First-principles data

crystal & symmetry & system & method & remark & result \\
\hline
tetragonal SrTiO$_{3}$ & I4/mcm & substitutional Hg impurity at the Ti site (Hg$_{Ti}$), charge -1, spin 1/2, about C1 symmetry, nucleus: O with 1 Ti at 1.78 Å, 1 Hg at 2.24 Å and 3 Sr at 2.47 to 2.99 Å, 2.24 Å from the atom with the most spin & r2SCAN on HSE06 geometries & this charge is never the stable one; some of the distortion may be the host's own & C$_{Q}$(¹⁷O) -1.47 MHz; spin-up minus spin-down electron count in the atom's Voronoi cell -0.006 electrons \\
β-Si$_{3}$N$_{4}$ & - & C-O pair (C$_{Si}$–O$_{i}$), charge -2, C1 symmetry, further mode above the host's phonon bands: the only one calculated, largest on an N with 2 Si as neighbours & r²SCAN & the defect has a further local mode, which wasn't calculated & harmonic frequency ω 1259 cm-1 \\
monoclinic HfO$_{2}$ & - & C-W pair (C$_{O}$–W$_{Hf}$), charge -2, spin 1, on the O site with 4 Hf at a mean 2.20 Å, about C1 symmetry, nucleus: Hf with 6 O at 2.06 to 2.28 Å and 1 C at 2.17 Å, 3.24 Å from the atom with the most spin & r2SCAN on HSE06 geometries & - & spin-up minus spin-down electron count in the atom's Voronoi cell 0.037 electrons \\
a-InGaZnO (In:Ga:Zn = 3:2:1) & - & O atom (bonded to 1 In and 2 Ga; 2.71 Å from the defect) at an O vacancy holding one H (charge +1; as H on metal; the missing O was bonded to 1 In and 2 Ga; nearest metals Ga at 1.7 Å, Ga at 2.1 Å, In at 2.5 Å, Ga at 3.0 Å and Zn at 3.6 Å) & HSE06 on r2SCAN geometries & such values missed their lab check; a learned potential made the glass; the sign means little, as η is near 1 & nuclear quadrupole coupling constant C_Q of ¹⁷O 4.70 MHz \\
W & Im-3m & randomly distributed substitutional Zn on W sites, 12.0 per 100 lattice sites & GGA-PBEsol & - & d$_{min}$(Zn–Zn) 2.62 Å; smallest separation between any zinc atom and its nearest tungsten neighbour 2.67 Å; d$_{min}$(W–W) 2.63 Å \\
zinc-blende Si$_{0.5}$Ge$_{0.5}$ & - & substitutional Fe impurity at the Si site (Fe$_{Si}$), an ordered alloy, charge -1, spin 5/2, about Td symmetry, nucleus: Fe with 4 Ge at 2.43 Å, part of the defect and with the most spin & r2SCAN on HSE06 geometries & transition-metal guests' couplings missed their lab check; the ground state is unsure; the orbital term is left out, and may be large & A$_{iso}$(⁵⁷Fe) -1.06 MHz; anisotropic ⁵⁷Fe hyperfine coupling constant b (A∥ = a + 2b) 0.00 MHz \\
a-InGaZnO (In:Ga:Zn = 2:1:3) & - & O atom (bonded to 2 In and 2 Zn at 2.06 to 2.16 Å), defect-free, quenched sample 4 & HSE06 on r2SCAN geometries & such values missed their lab check; a learned potential made the glass & nuclear quadrupole coupling constant C_Q of ¹⁷O 6.41 MHz \\
O vacancy in the near-interface region of amorphous SiO$_{2}$ on a single MoS$_{2}$ layer & - & 4.5 Å into the amorphous SiO2 from interface 1, total charge 0, reaction: Si-Si + H2O → Si-OH + H-Si & r2SCAN+rVV10 + harmonic transition-state theory & one path at one site in one model; may include a change elsewhere in the stack; the reactants have a lower arrangement; only H's modes are counted; no tunnelling; not checked against measurements & k$_{f}$,H/k$_{f}$,D at 125 °C 4.3; k$_{f}$,H/k$_{f}$,D at 400 °C 2.6 \\
GaN & P63mc & ordered alloy with Al on 1 of 2 Ga sites, wurtzite structure, neutral GaAlN2 cell of symmetry P3m1, Al fills whole (0001) planes & r²SCAN & good to about 1 Å³ & (V$_{alloy}$ − V$_{host}$) per Al atom -2.0 Å3 \\
polar orthorhombic (Pca21) HfO$_{2}$ with Y on 6.25% of the cation sites and compensating vacancies on 1.56% of the O sites & - & (001) film at +2% biaxial strain, one quasi-random Hf30Y2O63 cell, uniform polarization reversal through the tetragonal structure & r2SCAN+rVV10 & the tetragonal structure is no minimum here, so the path may pass by others & volume per cation site at the transition state 34.63 Å3; calculated band gap (at the transition state) 4.32 eV \\
amorphous In-Zn mixed oxide with a molar In-to-Zn ratio of 1:5 & - & Zn atom (bonded to 4 O; 2.80 Å from the defect) at an O vacancy holding two H (charge 0; as two H on metals; the missing O was bonded to 2 In and 2 Zn; nearest metals Zn at 2.1 Å, Zn at 2.1 Å, In at 2.2 Å, In at 2.8 Å and Zn at 3.2 Å) & LAK on r2SCAN geometries & such values missed their lab check; a learned potential made the glass & zinc-67 quadrupolar coupling C_Q 22.6 MHz \\
Ti2CN & I41/amd & F trapped at a vacancy of Ti, F next to 5 Ti and 1 C, host C displaced off the lattice sites & r²SCAN & - & F Bader charge -0.85 e; fluorine atomic volume V from Bader partitioning 10.8 Å3 \\
amorphous Ga-Zn mixed oxide with a molar Ga-to-Zn ratio of 5:1 & - & Ga atom (bonded to 4 O; 3.77 Å from the defect) at an O vacancy with one H 3.9 Å away (charge -1; as H on metal; the missing O was bonded to 2 Ga and 2 Zn; the metals nearest to the vacant site are Ga at 1.4 Å, Ga at 1.7 Å, Ga at 2.1 Å, Ga at 3.0 Å and Ga at 3.6 Å) & r²SCAN & such values missed their lab check; a learned potential made the glass; metals trap two of the electrons & ⁷¹Ga NMR quadrupolar coupling parameter C_Q 14.6 MHz; asymmetry parameter of the nuclear quadrupole interaction 0.38 \\
Ti$_{3}$SiC$_{2}$ & P6$_{3}$/mmc & substitutional Mn impurity at the Si site (Mn$_{Si}$) & r²SCAN & - & Mn Bader charge -0.28 e; Mn magnetic moment 3.56 μB; relaxation volume 4.5 Å3; shortest manganese-titanium distance 2.75 Å; shortest manganese-silicon distance 2.85 Å \\
AlN & - & Mg-S pair (Mg$_{Al}$–S$_{N}$), charge +1, spin 1/2, about Cs symmetry, nucleus: Al with 4 N at 1.87 to 1.90 Å, 1.9 Å from the atom with the most spin, mean of 2 alike & DD-PBE0 on HSE06 geometries & - & spin-up minus spin-down electron count in the atom's Voronoi cell -0.004 electrons \\
Si$_{4}$O$_{5}$N$_{2}$ on (001) silicon & - & Si dangling bond (backed by two N and one O) with added Cl (charge 0; 4.2 Å into the amorphous Si4O5N2 from the interface; nearest its centre are Cl at 1.0 Å, Si at 1.0 Å and O at 2.1 Å) in a stack & PBEsol on HSE06 geometries & atoms' shifts narrowly missed their lab check; one small model of the interface & initial-state Si 2p binding energy shift due to the defect, for a single atom 2.9 Å from the defect centre -0.01 eV; initial-state O 1s binding energy shift due to the defect, for a single atom 2.9 Å from the defect centre -0.27 eV; initial-state O 1s binding energy shift due to the defect, for a single atom 3.3 Å from the defect centre -0.04 eV; initial-state Si 2p binding energy shift due to the defect, for a single atom 3.4 Å from the defect centre 0.05 eV; initial-state O 1s binding energy shift due to the defect, for a single atom 3.5 Å from the defect centre 0.03 eV; initial-state Si 2p binding energy shift due to the defect, for a single atom 3.5 Å from the defect centre 0.04 eV \\
gaseous Pd(acac) & - & name: (acetylacetonato)palladium & binary-encounter-Bethe (BEB) theory on G0W0 levels//ωB97X-D3(BJ) & not checked against measurements & Maxwellian electron-impact ionization rate coefficient at T$_{e}$ = 2 eV 9.4e-16 m³/s; Maxwellian electron-impact ionization rate coefficient at T$_{e}$ = 3 eV 6.3e-15 m³/s; Maxwellian electron-impact ionization rate coefficient at T$_{e}$ = 5 eV 3.5e-14 m³/s; Maxwellian electron-impact ionization rate coefficient at T$_{e}$ = 10 eV 1.7e-13 m³/s \\
bare Pd(111) following chlorine adsorption, 11.4 × 10¹⁴ cm⁻² Cl added & - & reaction Cl(g) → Cl(surface), 0.79 nm² cell & rev-vdW-DF2//r2SCAN+rVV10 & r2SCAN+rVV10 missed its lab check; a rebuilt layer, which a real surface needn't reach; its electronic state is in doubt; r2SCAN+rVV10's magnetism here may be an artefact & average reaction energy from zero to this coverage -2.67 eV \\
substitutional Mn on Ti sites at the (131) twin boundary in C54 TiSi$_{2}$ & - & 1.37 solute atoms per nm², with a the shortest axis and c the longest & r2SCAN + Landauer transport & this method missed its lab check on pure metals' clean boundaries; what a magnetic solute adds depends strongly on the functional; the functionals differ on the solute's moment; may not be converged & RA_↑ 4.05 fΩ m²; specific resistance, ↓ spin channel only 3.52 fΩ m² \\
polar Pca2₁ Hf$_{0.5}$Zr$_{0.5}$O$_{2}$ with cation-site fractions of 3.12% Si and 3.12% Ce & - & stress-free, one quasi-random Hf15Zr15SiCeO64 cell & HSE06 & not checked against measurements & calculated band gap (counting any defect levels) 4.08 eV \\
amorphous In-Ga mixed oxide with a molar In-to-Ga ratio of 2:1 & - & O atom (bonded to 3 In and 1 Ga at 1.97 to 2.20 Å), defect-free, quenched sample 8 & r²SCAN & such values missed their lab check; a learned potential made the glass & nuclear quadrupole coupling constant C_Q of ¹⁷O 2.81 MHz; asymmetry parameter of the nuclear quadrupole interaction 0.62 \\
ScAl & Pm-3m & substitutional Ta impurity at the Sc site (Ta$_{Sc}$) & r²SCAN & not checked against measurements & solution energy of Ta relative to bulk Ta and bulk Sc 1.41 eV \\
gas-phase GeH$_{4}$ activation by Ru(CO)$_{3}$ through oxidative addition to yield RuH(GeH$_{3}$)(CO)$_{3}$ & - & - & CCSD(T)//ωB97X-D3(BJ) & the same calculation in ωB97M-V missed its lab check on activation energies; its basis overbinds saddles with such heavy atoms, so the barrier is probably too low & ΔH$_{TS}$ (298 K, singlet, step 2 of 2, vs. separated reactants) -135.5 kJ mol⁻¹ \\
rutile TiO2 & P42/mnm & Pt on Ti's site, charge -2, atom: O with 2 Ti at 1.89 Å and 1 Pt at 2.05 Å, 2.1 Å from the defect & HSE06 ΔSCF on r2SCAN geometries & such values missed their lab check; the ground state's spin is unsure & binding-energy shift of the O 1s photoemission peak from its position in the defect-free material 0.12 eV \\
Ru substituting for Al at the Al$_{3}$Sc(111)/N-terminated TiN(111) coincidence interface & - & most stable site, one solute atom per 0.87 nm², matched at 1:4 surface cells, rotated by 0°, TiN strained by -3.4% and -3.4% & r²SCAN & an idealized interface, with no sites tried inside the TiN & shortest Ru-Al distance from the solute 2.73 Å; shortest Ru-Sc distance from the solute 2.74 Å; QTAIM charge of the Ru solute -2.45 e; ruthenium solute atomic volume from Voronoi analysis 15.9 Å3 \\
V_Si + H near the SiO$_{2}$/4H-SiC interface (polar faces) & - & 0.7 Å into the 4H-SiC from interface 1, the Si face, (0001), of 4H-SiC against SiO2 & HSE06 & one site in one model; this method missed its lab check & A$_{iso}$(C-13) at the site of maximum spin density, q = 0 94.3 MHz \\
intact Si–O bond near the interface of monoclinic-phase HfO$_{2}$(001) on amorphous SiO$_{2}$ & - & 0.6 Å into the amorphous SiO2 from interface 1, total charge 0, reaction: Si-O + a free H atom → Si• + H-O & HSE06 & one path at one site in one model; the bonds that change differ from those named; not checked against measurements & initial-state total energy relative to the neutral site and atomic H in vacuum 0.03 eV; final-state energy vs. neutral site plus a gas-phase H atom 0.07 eV \\
Mo$_{3}$Al & Pm-3n & vacancy-assisted K migration, on Mo's site, paired with a vacancy of Mo, rich limits set by the pure elements or spontaneous vacancies, ignoring other compounds & r²SCAN & this method missed its lab check; diffusion in real samples may be far faster & Mo-rich activation energy for diffusion via equilibrium vacancies 5.44 eV; Al-rich activation energy for diffusion via equilibrium vacancies 5.10 eV \\
SiC & P6$_{3}$mc & Nb replacing Si at an edge-type threading dislocation with an a-type Burgers vector, 4H polytype, Burgers vector 1/3⟨11-20⟩, line along [0001], glide plane (1-100), lowest core structure found, one defect per 10.1 Å of line & r²SCAN & this method missed its lab check in Si; may not be converged with the cell's size; a better reconstructed core would probably bind less & E$_{b}$ to the dislocation (E$_{b}$ > 0 attractive), E$_{F}$ − E$_{VBM}$ = 0.69 eV 3.30 eV; E$_{b}$ to the dislocation (E$_{b}$ > 0 attractive), E$_{F}$ − E$_{VBM}$ = 1.38 eV 3.87 eV \\
gaseous InH3(NH3) & - & name: amminetrihydridoindium & binary-encounter-Bethe (BEB) theory on Hartree-Fock orbitals with an ωB97M-V threshold & this method missed its lab check & maximum total ionisation cross section by electron impact 8.63 Å² \\
Si & - & S-Se pair (S$_{Si}$–Se$_{Si}$), in its lowest form at each charge & HSE06 & - & lowest principal value of the force dipole tensor at defect charge q = 0 (positive when it dilates the crystal) -0.1 eV; intermediate eigenvalue of the elastic dipole tensor in charge state 0 (positive for lattice expansion) -0.1 eV; highest principal component of the elastic dipole tensor, P$_{max}$ (charge state 0, positive for expansion of the host) 5.9 eV \\
c-In$_{2}$O$_{3}$ & - & substitutional Co impurity at the In site (Co$_{In}$), charge -1, spin 3/2, on the In site with 6 O at a mean 2.19 Å, about C2 symmetry & r2SCAN on HSE06 geometries & - & net spin magnetization summed over all Co sites 2.71 electrons; net spin magnetization summed over all In sites 0.01 electrons; net spin magnetization summed over all O sites 0.28 electrons \\